Calculated properties

Ga2Al (P4/mmm, #123)
functional: r2SCAN
elastic constant (C11): 68.3 GPa
elastic constant (C12): 43.5 GPa
elastic constant (C13): 63.9 GPa
elastic constant (C33): 106 GPa
elastic constant (C44): 5.0 GPa
elastic constant (C66): 9.2 GPa

ZrTiSbP (P-3m1)
functional: r2SCAN
elastic constant (C11): 183 GPa
elastic constant (C12): 76.2 GPa
elastic constant (C13): 90.4 GPa
elastic constant (C33): 203 GPa
elastic constant (C44): 112 GPa
elastic constant (C14): -6.9 GPa

CuAu2Zn (I4/mmm)
functional: r2SCAN
elastic constant (C11): 212 GPa
elastic constant (C12): 80.8 GPa
elastic constant (C13): 146 GPa
elastic constant (C33): 154 GPa
elastic constant (C44): 61.8 GPa
elastic constant (C66): -0.4 GPa

La5BiTe4 (I4/mmm, #139)
functional: r²SCAN+rVV10
elastic constant (C11): 96.2 GPa
elastic constant (C12): 68.7 GPa
elastic constant (C13): 13.3 GPa
elastic constant (C33): 149 GPa
elastic constant (C44): 12.5 GPa
elastic constant (C66): 69.1 GPa